Calculated properties

C16H16N2O5S (space group P21); r2SCAN+rVV10; average C Bader charge: 0.19 e; average H Bader charge: 0.12 e; average O Bader charge: -1.27 e; average N Bader charge: -0.81 e; average S Bader charge: 2.97 e
Ca3CuAu3 (space group C2/m, #12); r2SCAN meta-GGA; average Ca Bader charge: 1.41 e; average Cu Bader charge: -0.26 e; average Au Bader charge: -1.32 e
HfNiB3 (space group Cmcm); r2SCAN meta-GGA; average Hf Bader charge: 1.74 e; average Ni Bader charge: 0.21 e; average B Bader charge: -0.65 e
Sr3Al2Sb4 (space group C2/m); r2SCAN+rVV10; average Sr Bader charge: 1.42 e; average Al Bader charge: 1.60 e; average Sb Bader charge: -1.86 e
ScMgGaAl (space group Pmmm, #47); r2SCAN meta-GGA; average Sc Bader charge: 1.29 e; average Mg Bader charge: 1.48 e; average Ga Bader charge: -1.70 e; average Al Bader charge: -1.07 e
C12H14CaN8 (space group P21/c); r2SCAN+rVV10; average Ca Bader charge: 1.63 e; average C Bader charge: 0.59 e; average N Bader charge: -1.34 e; average H Bader charge: 0.15 e
Rb2Ag2ThSe4 (space group C2/m); r2SCAN+rVV10; average Rb Bader charge: 0.80 e; average Ag Bader charge: 0.21 e; average Th Bader charge: 2.22 e; average Se Bader charge: -1.06 e
TaRu2P (space group Cmcm, #63); r2SCAN meta-GGA; average Ta Bader charge: 1.46 e; average Ru Bader charge: -0.41 e; average P Bader charge: -0.63 e
Sc3RuSi3 (space group Pnma); r2SCAN meta-GGA; average Sc Bader charge: 1.52 e; average Ru Bader charge: -1.42 e; average Si Bader charge: -1.05 e
BaCu3V2O8(OH)2 (space group P-1, #2); r2SCAN+U; average Ba Bader charge: 1.69 e; average Cu Bader charge: 1.29 e; average V Bader charge: 2.27 e; average O Bader charge: -1.14 e; average H Bader charge: 0.66 e
MgWNi14 (space group P4/mmm, #123); r2SCAN meta-GGA; average Mg Bader charge: 1.60 e; average W Bader charge: 0.76 e; average Ni Bader charge: -0.17 e
Hf2Pd9Bi (space group P4/mmm, #123); r2SCAN meta-GGA; average Hf Bader charge: 1.85 e; average Pd Bader charge: -0.47 e; average Bi Bader charge: 0.56 e